First-principles data

Formula; Symmetry; Case; Method; WF [eV]
(110) RuMoWV surface; F-43m; 6.5 Å film; r²SCAN+SOC; 4.76